When an F atom (bonded to Si of the surface) of reacted ClF3 (split into ClF (with no bond to the surface), CH3F (with CH3 from the slab, with no bond to the surface) and F (on Si)) on amorphous SiO$_{2}$ surface at a coverage of 4.1 Si-CH$_{3}$ groups per nm² (adsorbate coverage of 0.69 per nm²) is calculated with HSE06 ΔSCF on r²SCAN+rVV10 geometries (remark: not checked against measurements; one small patch, and a learned potential made the glass; other products may be lower), the F 1s core-electron binding energy (CEBE) shift referenced to the mean CEBE of the inequivalent F atoms attached to Cl in an isolated ClF$_{3}$ molecule is -0.89 eV. When the complex formed by a F atom occupying an O lattice site and a F atom occupying an O lattice site in monoclinic HfO$_{2}$ (space group P2$_{1}$/c) (charge 0, on the O site with 3 Hf at 2.04 to 2.14 Å, atom: F with 3 Hf at 2.20 to 2.29 Å, 1 F at 2.27 Å and 5 O at 2.55 to 2.77 Å, part of the defect) is calculated with r²SCAN ΔSCF (remark: such values missed their lab check, which had only other elements), the ΔE$_{B}$(F 1s) relative to F_O (q = +1) is -1.39 eV, the initial-state contribution to the F 1s core-level shift relative to substitutional F on the O site in charge state +1 is -1.08 eV and the final-state screening term in ΔE$_{B}$(F 1s) relative to F_O(q = +1) is -0.31 eV.